We ran DFT (r2SCAN) on SrInSi [C2/m, No. 12] and found that its L* value is 72, its redness (a*) is 4, its CIE b* is 3 and its CIE 1976 a,b chroma is 5.
We ran DFT (r2SCAN) on MgCo2Ga2 [P4/mbm, No. 127] and found that its L* value is 78, its redness (a*) is 1, its CIE b* is 5 and its CIE 1976 a,b chroma is 5.
We ran DFT (r2SCAN) on YGaSi [P63/mmc, No. 194] and found that its L* value is 82, its redness (a*) is 3, its CIE b* is 9 and its CIE 1976 a,b chroma is 9.
We ran DFT (r2SCAN) on Ca2PtZn3Ge4 [P-4m2, No. 115] and found that its L* value is 76, its redness (a*) is 3, its CIE b* is -1 and its CIE 1976 a,b chroma is 3.
We ran DFT (r2SCAN) on La2AgZn3Al4 [P-4m2, No. 115] and found that its L* value is 80, its redness (a*) is 0.00, its CIE b* is 1 and its CIE 1976 a,b chroma is 1.
We ran DFT (r2SCAN) on β-LiPb [Pm-3m, No. 221] and found that its L* value is 99, its redness (a*) is 0.00, its CIE b* is 1 and its CIE 1976 a,b chroma is 1.
When LaUBe26 [F432, No. 209] is calculated with DFT (r2SCAN), the L* value is 73, the redness (a*) is 2, the CIE b* is -1 and the CIE 1976 a,b chroma is 2.
When Sc5ZnGa4 [P4/mmm] is calculated with DFT (r2SCAN), the L* value is 80, the redness (a*) is 0.00, the CIE b* is 3 and the CIE 1976 a,b chroma is 3.
We ran DFT (r2SCAN) on LiSc2Mg5 [I4/mmm, No. 139] and found that its L* value is 80, its redness (a*) is 4, its CIE b* is -4 and its CIE 1976 a,b chroma is 6.
When RhCuGa6 [Cmmm, No. 65] is calculated with DFT (r2SCAN), the L* value is 82, the redness (a*) is 5, the CIE b* is 0.00 and the CIE 1976 a,b chroma is 5.
When LaCrAl5 [P4/mmm, No. 123] is calculated with DFT (r2SCAN), the L* value is 83, the redness (a*) is -2, the CIE b* is 3 and the CIE 1976 a,b chroma is 3.
We ran DFT (r2SCAN) on Ni2Cu2AuZn2 [C2/m, No. 12] and found that its L* value is 81, its redness (a*) is -1, its CIE b* is -1 and its CIE 1976 a,b chroma is 1.
We ran DFT (r2SCAN) on Rh4Pd2Sn2B [I4/mmm, No. 139] and found that its L* value is 82, its redness (a*) is 2, its CIE b* is 2 and its CIE 1976 a,b chroma is 3.
When Mg3ZrCu8 [P3m1, No. 156] is calculated with DFT (r2SCAN), the L* value is 86, the redness (a*) is 0.00, the CIE b* is 4 and the CIE 1976 a,b chroma is 4.
When Zr2Ni9Sb [P4/mmm] is calculated with DFT (r2SCAN), the L* value is 81, the redness (a*) is 5, the CIE b* is 2 and the CIE 1976 a,b chroma is 5.
When Mn6FeRu [Cmmm, No. 65] is calculated with DFT (r2SCAN), the L* value is 81, the redness (a*) is -2, the CIE b* is 2 and the CIE 1976 a,b chroma is 3.
When HfNbMnFe [F-43m, No. 216] is calculated with DFT (r2SCAN), the L* value is 80, the redness (a*) is 1, the CIE b* is -3 and the CIE 1976 a,b chroma is 3.
We ran DFT (r2SCAN) on BaAg2Al [P63/mmc, No. 194] and found that its L* value is 85, its redness (a*) is -3, its CIE b* is 18 and its CIE 1976 a,b chroma is 18.
When CaZn2GaAl [Imm2, No. 44] is calculated with DFT (r2SCAN), the L* value is 79, the redness (a*) is -2, the CIE b* is -3 and the CIE 1976 a,b chroma is 3.
When MgZnAl3 [P21/m, No. 11] is calculated with DFT (r2SCAN), the L* value is 94, the redness (a*) is 0.00, the CIE b* is -1 and the CIE 1976 a,b chroma is 1.
When V2Rh3Zn [P4/mmm, No. 123] is calculated with DFT (r2SCAN), the L* value is 83, the redness (a*) is 0.00, the CIE b* is 1 and the CIE 1976 a,b chroma is 1.
When Ni2InAl [P4/mmm, No. 123] is calculated with DFT (r2SCAN), the L* value is 73, the redness (a*) is -7, the CIE b* is 0.00 and the CIE 1976 a,b chroma is 7.
We ran DFT (r2SCAN) on Y2IrAuGa4 [Amm2, No. 38] and found that its L* value is 77, its redness (a*) is -1, its CIE b* is 4 and its CIE 1976 a,b chroma is 4.
When PdAu6Al [Amm2, No. 38] is calculated with DFT (r2SCAN), the L* value is 82, the redness (a*) is 5, the CIE b* is 9 and the CIE 1976 a,b chroma is 10.